Simulation summary

ωB97M-V//ωB97X-D3(BJ) predicts that the gas-phase dissociation PMe2(OSiMe3) → PMe2 + OSiMe3 (remark: not checked against measurements) has a BDE(0 K) of 4.33 eV.
DFT-r2SCAN predicts that an O atom (bonded to 2 In and 1 Ga; 3.05 Å from the defect) at an O vacancy (charge 0; the missing O was bonded to 3 In and 1 Ga; nearest metals Ga at 1.4 Å, In at 1.8 Å, In at 2.3 Å, In at 2.9 Å and Ga at 3.7 Å) in amorphous In-Ga-Zn oxide (In:Ga:Zn = 3:2:1) (remark: not checked against measurements; a learned potential made the glass; the structure isn't a minimum in HSE06; with the core hole its sign may differ) has an initial-state ΔBE(O 1s) vs. the O mean in the defect-free film of -0.53 eV and an O 1s binding energy shift without final-state effects, relative to the same atom in the absence of the defect of -0.25 eV.
ωB97M-V//ωB97X-D3(BJ) gives the gas-phase dissociation SiH(OEt)2⁺ → Si(OEt)2⁺ + H (remark: not checked against measurements) an E_diss at 0 K of 3.89 eV.
transition-state theory on r2SCAN+rVV10 gives the reaction HfCp(NMe2)3 → C11H22HfN3* + H* (by C-H scission; HfCp(NMe2)3 = (cyclopentadienyl)tris(dimethylamido)hafnium) at a full inhibitor layer of acetic acid (bound by AcOH → C2H3O2* + ½ H2; 7.6 per nm²) on bare (0001) face of ruthenium (1.57 nm² cell, gas at 10 Pa) (remark: not checked against measurements; from a constrained structure, not a true saddle; the inhibitors move aside, over an unknown barrier; with estimated vibrations) an activation energy for reaction out of the adsorbed state from the Arrhenius equation at 250 °C of 4.17 eV, a log10 of the pre-exponential factor for the reaction from the adsorbed state in s⁻¹ at 250 °C of 8.4, a log10 of the rate constant from the adsorbed state in s⁻¹ at 250 °C of -31.8 and a log10 of the reaction probability at 250 °C of -46.3.
ωB97M-V//ωB97X-D3(BJ) predicts that gaseous TeMe2 (name: dimethyltellurium) (remark: not checked against measurements; the ion is at best metastable) has an electron affinity E(optimized neutral) − E(optimized anion) of -0.52 eV and an E(neutral) − E(anion) at the anion's equilibrium geometry of 0.38 eV.
RPBE + defect scattering theory gives Ti on Ta's site in TaSi2 [P6222] (remark: not checked against measurements) an average residual resistivity per at.% over crystal directions, dilute limit of 5.99 μΩ cm per at.%.
DFT-r2SCAN predicts that Ta_In in w-indium mononitride has a QTAIM charge of the Ta atom with the defect in the +2 charge state of 2.52 e.
PBE0-D3(BJ)//ωB97X-D3(BJ) predicts that the gas-phase dissociative ionization e⁻ + Ti(NHMe)4 → Ti(NHMe)3 + NHMe⁺ (rearranged) + 2 e⁻ (remark: not checked against measurements) has a 0 K thermochemical threshold energy of 9.45 eV.
DFT-HSE06 predicts that the N_O–V_O center in wurtzite zinc monoxide [P63mc, #186] (charge +2, spin 1/2, about Cs symmetry, nucleus: O with 4 Zn at 1.94 to 1.97 Å, 3.29 Å from the atom with the most spin, mean of 2 alike) has a smallest-magnitude principal value of the ¹⁷O hyperfine tensor of 1.66 MHz, a ¹⁷O A-tensor eigenvalue of intermediate magnitude of 1.91 MHz, a ¹⁷O principal hyperfine coupling constant (largest in magnitude) of -4.63 MHz and a core-polarization contribution to the ¹⁷O isotropic hyperfine coupling constant of 1.50 MHz.
r2SCAN on r2SCAN+rVV10 geometries predicts that a Cl atom (bonded to Al of the surface) of reacted AlMe2Cl (split into C2H6Al (on Al and O) and Cl (on Al)) on clean surface of Al2O3 in the amorphous phase (coverage 0.90 per nm²) (remark: one small patch, and a learned potential made the glass; other products may be lower) has a ground-state Bader charge of Cl of -0.81 e, a Cl Bader charge (core-hole state, incl. hole charge) of 0.00 e and a ΔN_Bader of the adsorbate (core-hole state minus ground state, overestimates charge transfer) of 0.15.
DFT-r2SCAN gives an H atom (neighbours Ga at 1.64 Å (which has 3 O), Ga at 1.80 Å (3 O); nearest O at 2.67 and 2.82 Å) at an O vacancy holding one H (charge +1; as H on metal; the missing O was bonded to 2 Ga and 1 Zn; nearest metals Ga at 1.8 Å, Ga at 1.9 Å, Zn at 2.6 Å, Zn at 3.0 Å and Zn at 3.2 Å) in underdense amorphous InGaZnO4 of density 5.24 g/cm³ (remark: such values missed their lab check, which had only other elements; a learned potential made the glass) a ²H QCC (C_Q) of 0.064 MHz and a ηQ of 0.41.
DFT-r2SCAN gives Al_C in zinc-blende carborundum a QTAIM charge of the Al atom with the defect in the +5 charge state of 2.04 e, a QTAIM charge of the Al atom with the defect in the +4 charge state of 2.17 e, a QTAIM charge of the Al atom with the defect in the +3 charge state of 2.25 e, a QTAIM charge of the Al atom with the defect in the +1 charge state of 1.92 e, a QTAIM charge of the Al atom with the defect in the 0 charge state of 1.99 e and a QTAIM charge of the Al atom with the defect in the -1 charge state of 2.06 e.